First-principles data

r2SCAN+rVV10 gives Cs2AgGeBr4Cl2 (I4/mmm) a volume of 30.0 Å³ per atom.